First-principles data

Fe2B in I4/mcm, (101) surface, 6.4 Å film / DFT (PBEsol) / surface energy: 3.15 J/m²
PdNiGe$_2$ in #31, (100) facet, slab thickness = 8.8 Å / DFT (PBE) (remark: doubtful: it includes the strain energy of another functional's geometry) / surface energy: 1.24 J/m²
LaScTe in #129, (100) facet, slab thickness = 8.9 Å / MACE-MPA-0 (machine-learned potential) / surface energy: 0.73 J/m²
Sc2AlInN4 in Cm, (010) surface, 7.8 Å film / MACE-MPA-0 (machine-learned potential) / surface energy: 1.96 J/m²